Calculated properties

r2SCAN+rVV10//rev-vdW-DF2 run on W(CO)(a) → W(a) + CO(a) on the (110) face of tungsten (remark: the same calculation in rev-vdW-DF2 missed its lab check) finished: transition-state energy relative to the adsorbed reactant = 0.18 eV
r2SCAN+rVV10 run on Mg-Si co-doped wurtzite AlN with 8.33% Mg and 8.33% Si on the cation sites, (0001) layer biaxially strained by 0%, one Al40Mg4Si4N48 quasirandom cell, no configurational averaging finished: calculated density = 3.253 g/cm3, effective polar phonon wavenumber perpendicular to c = 664 cm⁻¹, effective polar phonon frequency along the c axis = 613 cm⁻¹
DFT (LDA) run on AlN (wurtzite), Y content 33.3% of cation sites, zero stress, one Al32Y16N48 special quasirandom structure (SQS) finished: longitudinal wave velocity along the c axis at constant electric displacement = 7.88 km s⁻¹
transition-state theory on optB88-vdW//r2SCAN+rVV10 run on Cu2O(100) with 5.6 bridging OH/nm² (model of native copper oxide), acetylacetone (enol) adsorbed, lateral cell area 1.43 nm², under 10 Pa of gas (remark: not checked against measurements) finished: log10 of the equilibrium fractional coverage by the intact molecule at 250 °C, ignoring reactions = -5.5